Computed values

1. Ba-Ag-Au compound BaAg6Au6 in Immm: r2SCAN meta-GGA 5p orbital population per Ba atom (occupied states) 6.0, barycentre of the filled part of the Ba 5p band referenced to the Fermi energy -13.88 eV, 4d orbital population per Ag atom (occupied states) 9.9, barycentre of the filled part of the Ag 4d band referenced to the Fermi energy -4.66 eV, 5d orbital population per Au atom (occupied states) 9.8, barycentre of the filled part of the Au 5d band referenced to the Fermi energy -4.52 eV
2. NdCoSi (neodymium cobalt silicide) in P4/nmm: r2SCAN meta-GGA G 42.0 GPa, Young's modulus 105 GPa, lateral contraction ratio ν 0.24, ρ 6.72 g/cc, K 62.7 GPa, universal anisotropy index A^U 2.3
3. La-Mg-Pd compound LaMgPd in Pnma: r2SCAN meta-GGA real part of the dielectric function at 633 nm -5.1, imaginary permittivity ε″ at 633 nm 15
4. TaLiAs2O6 in C2: r2SCAN meta-GGA atomic volume 13.8 Å^3/atom
5. KNa2Tl3Cl6 (potassium sodium thallium chloride) in C2/m: r2SCAN+rVV10 shifted to the HSE06 gap direct absorption edge (α = 1 μm⁻¹) 4.58 eV, calculated absorption onset relative to the band gap 0.44 eV, direct absorption edge (α = 10 μm⁻¹) 4.92 eV, direct absorption coefficient at 589 nm 0.00 per μm, ideal solar cell efficiency for a 0.5 μm thick absorber with direct absorption only 0.0 %
6. Sr-Mg-Pt-Ga compound Sr2MgPt3Ga4 in P-4m2: r2SCAN meta-GGA ħω_p (intraband, unscreened) 4.61 eV, minimum unscreened ħω_p over polarizations 3.23 eV, energy of the lowest-lying plasmon 13.19 eV, localized surface plasmon resonance quality factor −ε1/ε2 at 633 nm 0.79, fraction of incident sunlight absorbed by an opaque specimen 33 %, VLT (10 nm film) 35 %
7. pyrochlore cadmium osmate: r2SCAN meta-GGA elastic constant C11 291 GPa, elastic constant C12 137 GPa, elastic constant C44 102 GPa
8. RbTl2VSe4 (rubidium thallium vanadium selenide) in I-42m: r2SCAN+rVV10 electric field gradient Vzz at Rb -4.42 ×10²¹ V/m², quadrupole asymmetry parameter for rubidium 0.00, magnitude of CQ(Rb) 14.3 MHz, highest NQR transition frequency for Rb 7.13 MHz, electric field gradient Vzz at Tl -13.7 ×10²¹ V/m², quadrupole asymmetry parameter for thallium 0.29